DFT results

Th3P4-type U3As4 (space group I-43d); r²SCAN; ρ_calc: 10.56 g/cm^3; formation energy ΔE_cp relative to the most competing phases: -23 meV per atom; atomization energy per atom: 5.06 eV atom⁻¹; total DOS at the Fermi energy: 0.45 per eV per atom
LiVO3 (lithium metavanadate) (space group C2/c); r²SCAN+rVV10; ρ_calc: 3.55 g/cm^3; atomization energy per atom: 5.52 eV atom⁻¹ [lab value: density = 3.0005 g/cm³ (monoclinic)]